First-principles data

- Ba3Sb2S4Te2 in R-3m, no. 166: rVV10 V/N 32.2 Å3/atom